First-principles data

[DFT-r2SCAN] FeCu3Al4 in P4/mmm, #123: Fermi-level density of states = 0.20 per eV per atom
[DFT-r2SCAN] Y2CoPtSi4 in Amm2: Fermi-level density of states = 0.41 per eV per atom
[DFT-r2SCAN] La5Pd6 in Cmmm, #65: Fermi-level density of states = 0.69 per eV per atom
[DFT-r2SCAN] Ba3SrPd in Pm-3m: Fermi-level density of states = 0.77 per eV per atom
[DFT-r2SCAN] Sc3Rh4Bi in R-3m, #166: Fermi-level density of states = 0.45 per eV per atom
[r2SCAN+rVV10] La2IBr2 in C2/m, #12: Fermi-level density of states = 0.42 per eV per atom
[DFT-r2SCAN] ScMgRh4Al2 in P4/mmm, #123: Fermi-level density of states = 0.21 per eV per atom
[DFT-r2SCAN] Ba2Sr3Pd2 in C2/m, #12: Fermi-level density of states = 0.56 per eV per atom
[r2SCAN+U] PbCr3(BO3)4 in R32, #155: Fermi-level density of states = 0.043 per eV per atom
[DFT-r2SCAN] AgAu3Zn5 in P63/mcm: Fermi-level density of states = 0.18 per eV per atom
[DFT-r2SCAN] Zr3Mn2 in C2/c, #15: Fermi-level density of states = 0.98 per eV per atom
[DFT-r2SCAN] SnNb3S6 in P6322, #182: Fermi-level density of states = 0.29 per eV per atom
[DFT-r2SCAN] Ta2NbRu3 in P4/mmm: Fermi-level density of states = 0.57 per eV per atom
[DFT-r2SCAN] CoPt5Bi in P4/mmm, #123: Fermi-level density of states = 0.60 per eV per atom
[DFT-r2SCAN] Ba3In2Al2 in C2/m, #12: Fermi-level density of states = 0.53 per eV per atom
[DFT-r2SCAN] Ba2MgZn3Ga4 in P-4m2, #115: Fermi-level density of states = 0.43 per eV per atom